When Sr2ZrCl8 (P-1) is calculated with r2SCAN+rVV10, the atomic volume is 28.1 Å3/atom.